DFT results

1. SnSi2CGe2 (P3m1), (11-20) surface, 7.6 Å film: PBEsol+D3(BJ) EA 4.6 eV
2. Al6As2PSb3 (Cm): PBE+D3(BJ) heat of formation -0.2 eV per atom